{"compound": "Ca2Y3ScO8", "space_group": "Cm", "method": "r²SCAN", "average nearest-neighbor distance at the 6-coordinate Sc site [Å]": 2.178}
{"compound": "Sn3Sc2Se3Te3", "space_group": "C2/m, no. 12", "method": "r²SCAN", "average nearest-neighbor distance at the 6-coordinate Sc site [Å]": 2.920}